Calculated properties

Nb5WC3N3 [P3m1], neutral N-site vacancy (site 1 of 3), 48-atom cell, from the pure elements by HSE06 (remark: doubtful: it includes the strain energy of another functional's geometry) → formation energy 3.55 eV
YScGa2N4 [P2/m], neutral F in an interstitial position, 32-atom cell, from the pure elements by r2SCAN → formation energy -0.58 eV